Calculated properties

r2SCAN+rVV10 gives KCdICl2 (space group Cmcm) an average K Bader charge of 0.86 e, an average Cd Bader charge of 1.07 e, an average I Bader charge of -0.56 e and an average Cl Bader charge of -0.69 e. r2SCAN+rVV10 predicts that C18H8N2 (space group P2_1/c) has a shortest C–H distance of 1.08 Å, a shortest C–C distance of 1.22 Å and a shortest C–N distance of 1.34 Å. DFT-r2SCAN gives MgPtTeO6 (space group P4_2nm) an average Mg Bader charge of 1.77 e, an average Pt Bader charge of 1.73 e, an average Te Bader charge of 3.40 e and an average O Bader charge of -1.15 e. r2SCAN+rVV10 gives RbK2BiBr6 (rubidium potassium bismuth bromide) (space group R3) a valence-band hole effective mass within the ab plane of 22 m₀ and a c-axis hole effective mass of 19 m₀. r2SCAN+rVV10 gives Y6Ge2SiSe3 (space group C2/m) an incompressibility of 72 GPa. r2SCAN+U gives Sr2MnRhO6 (space group I4/m) an interband ε2 at 3 eV of 4.7 and an interband ε2 at 5 eV of 3.7. DFT-r2SCAN predicts that YZn2Ge2 (yttrium zinc germanide) (space group Cmcm) has a V/N of 18.4 A^3/atom. DFT-r2SCAN predicts that La2Ag2GeSi (space group P3m1) has a number of 4s electrons per germanium atom in filled states of 1.4, an occupied Ge 4s band centre relative to EF of -8.62 eV, a number of 4p electrons per germanium atom in filled states of 3.3, an occupied Ge 4p band centre relative to EF of -2.15 eV, a number of 3p electrons per silicon atom in filled states of 3.3 and an occupied Si 3p band centre relative to EF of -2.16 eV. r2SCAN+U gives Na2Ni(SO4)2·4H2O (space group P2_1/c) an elastic stiffness C11 of 64.6 GPa, an elastic stiffness C12 of 28.6 GPa, an elastic stiffness C13 of 29.8 GPa, an elastic stiffness C22 of 60.9 GPa, an elastic stiffness C23 of 20.9 GPa and an elastic stiffness C33 of 78.3 GPa. DFT-r2SCAN predicts that the Ta-Pd-Pt compound TaPd4Pt (space group C2/m) has a density of states at the Fermi level with spin-orbit coupling of 0.71 per eV per atom. DFT-r2SCAN predicts that the Cu-Zn-Sn compound Cu4ZnSn (space group F-43m) has a main component Vzz of the EFG tensor at Cu of -7.02 ×10²¹ V/m², an EFG asymmetry parameter η at the Cu site of 0.00, a magnitude of e²qQ/h at the Cu site of 37.4 MHz, a Cu NQR frequency ν_NQR (highest line) of 18.7 MHz, a main component Vzz of the EFG tensor at Zn of 0.00 ×10²¹ V/m² and a main component Vzz of the EFG tensor at Sn of 0.00 ×10²¹ V/m². DFT-r2SCAN gives the Ca-Pd-Zn-Bi compound Ca2Pd5Zn2Bi (space group P4/mbm) a ρλ product along the least favorable axis of 41.6 ×10⁻¹⁶ Ω m².